ZrCuGa (Pnma) | r2SCAN+rVV10 | mean density of states in a window of roughly ±0.4 eV centred on EF: 0.641 states/eV per atom